Simulation summary

Q: What does GGA-PBEsol give for the AgCuO4 (110) surface (#74) (film 4.1 angstroms in thickness)?
A: The mean distance to the closest neighbouring atom is 1.783 Å, the film thickness t from the outermost nuclear positions is 4.420 Å and the shortest nearest-neighbor distance is 1.395 Å.

Q: What does GGA-PBE give for the (100) surface of Mg2CaSn2S5 (I4/mmm) (4.0 Å film)?
A: The mean distance to the closest neighbouring atom is 2.551 Å, the film thickness t from the outermost nuclear positions is 2.968 Å and the shortest nearest-neighbor distance is 2.404 Å.

Q: What does GGA-PBEsol give for the Ni2GeSi (010) surface (#26) (film 16.9 angstroms in thickness)?
A: The mean distance to the closest neighbouring atom is 2.284 Å, the film thickness t from the outermost nuclear positions is 15.41 Å and the shortest nearest-neighbor distance is 2.215 Å.

Task: estimate the GGA-PBEsol result for the ScAgCdAl (110) surface (#216) (film 7.0 angstroms in thickness).
Answer: mean distance to the closest neighbouring atom 2.823 Å, film thickness t from the outermost nuclear positions 5.122 Å and shortest nearest-neighbor distance 2.800 Å

Task: estimate the GGA-PBEsol result for the face-centered cubic Ru (111) surface (film 6.5 angstroms in thickness).
Answer: mean distance to the closest neighbouring atom 2.603 Å, film thickness t from the outermost nuclear positions 4.199 Å and shortest nearest-neighbor distance 2.603 Å

Task: estimate the GGA-PBE result for the ScNbInC (10-10) surface (#186) (film 5.6 angstroms in thickness).
Answer: mean distance to the closest neighbouring atom 2.399 Å, film thickness t from the outermost nuclear positions 7.054 Å and shortest nearest-neighbor distance 2.113 Å

Task: estimate the r2SCAN+rVV10 result for a 2D sheet of α-SnO (#129) (3-layer-thick film).
Answer: mean distance to the closest neighbouring atom 2.221 Å, thickness d from the bottommost to the topmost atom 11.96 Å and average layer-to-layer distance 4.812 Å

Q: What does DFT-LDA give for the (100) facet of ferroselite (FeSe2) (film 7.0 angstroms in thickness) (remark: doubtful)?
A: The mean distance to the closest neighbouring atom is 2.229 Å, the film thickness t from the outermost nuclear positions is 6.832 Å and the shortest nearest-neighbor distance is 2.185 Å.

Q: What does r²SCAN give for the (110) surface of zinc-blende GaP (F-43m) (17.5 Å film)?
A: The mean distance to the closest neighbouring atom is 2.345 Å, the film thickness t from the outermost nuclear positions is 15.81 Å and the shortest nearest-neighbor distance is 2.316 Å.

Q: What does GGA-PBEsol give for the Ga2AlSb3 (010) surface (#44) (film 13.0 angstroms in thickness)?
A: The mean distance to the closest neighbouring atom is 2.640 Å, the film thickness t from the outermost nuclear positions is 11.40 Å and the shortest nearest-neighbor distance is 2.624 Å.

Q: What does GGA-PBEsol give for the (0001) surface of alpha-quartz SiO2 (P3221) (12.7 Å film)?
A: The mean distance to the closest neighbouring atom is 1.600 Å, the film thickness t from the outermost nuclear positions is 11.80 Å and the shortest nearest-neighbor distance is 1.519 Å.

Q: What does GGA-PBE give for the GaAlAsSb (11-20) surface (#160) (film 6.4 angstroms in thickness)?
A: The mean distance to the closest neighbouring atom is 2.532 Å, the film thickness t from the outermost nuclear positions is 4.958 Å and the shortest nearest-neighbor distance is 2.452 Å.

Task: estimate the GGA-PBEsol result for the NbAs2 (100) surface (#12) (film 8.1 angstroms in thickness).
Answer: mean distance to the closest neighbouring atom 2.615 Å, film thickness t from the outermost nuclear positions 6.354 Å and shortest nearest-neighbor distance 2.567 Å

Q: What does GGA-PBE give for the PtSn4 (110) surface (#68) (film 8.5 angstroms in thickness)?
A: The mean distance to the closest neighbouring atom is 2.729 Å, the film thickness t from the outermost nuclear positions is 7.495 Å and the shortest nearest-neighbor distance is 2.700 Å.

Task: estimate the r²SCAN result for the body-centered cubic Mo (110) surface (film 19.9 angstroms in thickness).
Answer: mean distance to the closest neighbouring atom 2.691 Å, film thickness t from the outermost nuclear positions 17.65 Å and shortest nearest-neighbor distance 2.644 Å

Task: estimate the GGA-PBEsol result for the CrCo2 (110) surface (#139) (film 10.4 angstroms in thickness) (remark: doubtful).
Answer: mean distance to the closest neighbouring atom 2.387 Å, film thickness t from the outermost nuclear positions 8.503 Å and shortest nearest-neighbor distance 2.360 Å

Q: What does GGA-PBE give for the ZrN (10-10) surface (#194) (film 13.8 angstroms in thickness)?
A: The mean distance to the closest neighbouring atom is 2.264 Å, the film thickness t from the outermost nuclear positions is 12.46 Å and the shortest nearest-neighbor distance is 2.208 Å.

Task: estimate the GGA-PBEsol result for the (100) surface of Al2BP3 (I-4m2) (5.4 Å film).
Answer: mean distance to the closest neighbouring atom 2.170 Å, film thickness t from the outermost nuclear positions 4.274 Å and shortest nearest-neighbor distance 1.940 Å

Q: What does GGA-PBEsol give for the La2Ni2In (100) surface (#127) (film 15.0 angstroms in thickness)?
A: The mean distance to the closest neighbouring atom is 2.698 Å, the film thickness t from the outermost nuclear positions is 13.85 Å and the shortest nearest-neighbor distance is 2.439 Å.

Task: estimate the r²SCAN result for the AuCu3-type YSn3 (111) surface (film 5.4 angstroms in thickness).
Answer: mean distance to the closest neighbouring atom 3.273 Å, film thickness t from the outermost nuclear positions 2.765 Å and shortest nearest-neighbor distance 3.273 Å

Q: What does GGA-PBEsol give for the WMoO4 (100) surface (#65) (film 7.0 angstroms in thickness)?
A: The mean distance to the closest neighbouring atom is 1.920 Å, the film thickness t from the outermost nuclear positions is 6.973 Å and the shortest nearest-neighbor distance is 1.832 Å.

Q: What does PBE+D3(BJ) give for a sheet of HfSTe (P3m1) (1 layer)?
A: The mean distance to the closest neighbouring atom is 2.651 Å, the thickness d from the bottommost to the topmost atom is 3.219 Å and the cell length a is 3.755 Å.

Q: What does rev-vdW-DF2 give for a 2D sheet of Fe2SeTe (#99) (4-layer-thick film)?
A: The mean distance to the closest neighbouring atom is 2.431 Å, the thickness d from the bottommost to the topmost atom is 21.82 Å and the average layer-to-layer distance is 6.127 Å.

Q: What does GGA-PBE give for the ZrTiW2N2 (010) surface (#38) (film 14.1 angstroms in thickness) (remark: doubtful: the cells may differ in a second way, such as a distortion that only some of them made, so their differences needn't come from the stated change)?
A: The mean distance to the closest neighbouring atom is 2.091 Å, the film thickness t from the outermost nuclear positions is 12.92 Å and the shortest nearest-neighbor distance is 2.003 Å.

Task: estimate the r²SCAN result for the Ba2Li2CS (11-20) surface (#187) (film 6.2 angstroms in thickness).
Answer: mean distance to the closest neighbouring atom 2.344 Å, film thickness t from the outermost nuclear positions 6.793 Å and shortest nearest-neighbor distance 1.931 Å

Q: What does GGA-PBEsol give for the ZnTe (10-10) surface (#186) (film 12.4 angstroms in thickness)?
A: The mean distance to the closest neighbouring atom is 2.552 Å, the film thickness t from the outermost nuclear positions is 11.66 Å and the shortest nearest-neighbor distance is 2.394 Å.

Task: estimate the GGA-PBE result for the RuTiO4 (010) surface (#65) (film 10.0 angstroms in thickness).
Answer: mean distance to the closest neighbouring atom 1.922 Å, film thickness t from the outermost nuclear positions 9.204 Å and shortest nearest-neighbor distance 1.822 Å

Task: estimate the GGA-PBE result for the NbMo (100) surface (#65) (film 4.8 angstroms in thickness).
Answer: mean distance to the closest neighbouring atom 2.671 Å, film thickness t from the outermost nuclear positions 2.951 Å and shortest nearest-neighbor distance 2.648 Å

Q: What does GGA-PBEsol give for the ZrNF (001) surface (#14) (film 5.3 angstroms in thickness)?
A: The mean distance to the closest neighbouring atom is 2.006 Å, the film thickness t from the outermost nuclear positions is 4.649 Å and the shortest nearest-neighbor distance is 1.868 Å.

Q: What does GGA-PBEsol give for the (100) surface of ZrTiSi2 (Pmn21) (5.5 Å film)?
A: The mean distance to the closest neighbouring atom is 2.484 Å, the film thickness t from the outermost nuclear positions is 3.884 Å and the shortest nearest-neighbor distance is 2.382 Å.

Q: What does GGA-PBE give for the (11-20) surface of MgZnSSe (P3m1) (8.1 Å film)?
A: The mean distance to the closest neighbouring atom is 2.383 Å, the film thickness t from the outermost nuclear positions is 6.748 Å and the shortest nearest-neighbor distance is 2.288 Å.

Q: What does GGA-PBEsol give for the WGe2 (001) surface (#139) (film 8.2 angstroms in thickness)?
A: The mean distance to the closest neighbouring atom is 2.667 Å, the film thickness t from the outermost nuclear positions is 6.826 Å and the shortest nearest-neighbor distance is 2.657 Å.